Calculated properties

DFT-r2SCAN predicts that an Ba atom dissolved interstitially in amorphous La<sub>2</sub>O<sub>3</sub> (q = +2, cell-to-cell mean) (remark: a learned potential made the glass) has a Bader charge of Ba (at the transition state of migration) of 1.46 e, a net spin moment (at the transition state of migration) of 0.0 μB, a distance from Ba to its nearest atom (at the transition state of migration) of 2.42 Å and a strain energy of the glass (at the transition state of migration) of 3.59 eV.